A surface Hf atom (bonded to 6 O, and to N of the adsorbate; 3.8 Å below the adsorbate-free surface's top heavy atom) beside intact adsorbed benzotriazole on HfO2 (amorphous, 6.7 surface OH per nm²) (θ = 0.84 nm⁻²) was studied in PBEsol ΔSCF on r2SCAN+rVV10 geometries (remark: its lab check passed, but had no case like this; one small patch, and a learned potential made the glass; less sure for a transition metal in a compound), where its Hf 4f7/2 chemical shift referenced to the substrate's own Hf 4f7/2 line equals -0.25 eV.